r2SCAN with HSE06 band edges run on Ag₂W₂O₇ (P-1, #2), Tb substituting for Ag, site 2i at 0.22 0.83 0.54 finished: unpaired electrons outside 4f shells (charge +2) = 0.00, unpaired electrons outside 4f shells (charge +1) = 1, unpaired electrons outside 4f shells (charge 0) = 0.00
r2SCAN+U run on InVF4 (C2/c), (100) surface, ending in half a plane of In over F finished: surface energy = 0.16 J/m2
r2SCAN with HSE06 band edges run on RbIn5S8 (C2/m), In on S's site, site 4i at 0.26 0 0.35 (remark: further charges may be stable) finished: transition level above valence band (+3/+1) = 1.57 eV, transition level below conduction band (+3/+1) = 0.76 eV, transition level above valence band (+1/-1) = 2.25 eV, transition level below conduction band (+1/-1) = 0.09 eV, transition level above valence band (-1/-3) = 2.25 eV, transition level below conduction band (-1/-3) = 0.08 eV
DFT-r2SCAN run on (211)-oriented DyMoB₄ surface (Pbam), terminated by DyMoB₄ over DyMoB₄ finished: surface energy = 2.52 J/m2
r2SCAN with HSE06 band edges run on Mg₂InSbN₄ (Pmn2₁), substitutional W on the Sb site (W_{Sb}) finished: transition level above valence band (+1/0) = 2.21 eV, transition level below conduction band (+1/0) = 0.03 eV
r2SCAN with HSE06 band edges run on Ti₃O₃N₂ (Cmcm), interstitial O (Oᵢ) (remark: further charges may be stable) finished: unpaired electrons (charge +4) = 0.00, unpaired electrons (charge +2) = 2, unpaired electrons (charge 0) = 0.00, unpaired electrons (charge -2) = 0.00
r2SCAN with HSE06 band edges run on La₄SiO₈ (Pnma), O vacancy (V_{O}), on the 8d position, fractional coordinates 0.0, 0.51, 0.26 finished: zero phonon line (hole capture at charge +1) = 3.81 eV, relaxation energy (hole capture at charge +1) = 1.04 eV, mean phonon energy (hole capture at charge +1) = 47 meV, lower bound on the Huang Rhys factor (hole capture at charge +1) = 22.2, classical barrier to nonradiative capture (hole capture at charge +1) = 1.85 eV, emission peak if radiative (hole capture at charge +1) = 2.77 eV
r2SCAN with HSE06 band edges run on Ba₂GaNbO₆ (Fm3̄m), O vacancy (V_{O}) finished: unpaired electrons (charge +2) = 0.00, unpaired electrons (charge +1) = 1, unpaired electrons (charge 0) = 0.00, unpaired electrons (charge -1) = 1, unpaired electrons (charge -2) = 2